First-principles data

| Compound | Symmetry | Theory | Result |
|---|---|---|---|
| Cu2SiSe3 | Cmc21 | r2SCAN | calculated direct band gap 1.000 eV |
| ScPd5Ge2 | Immm | vdW-DF3-opt2 | calculated bandgap energy 0.00 eV |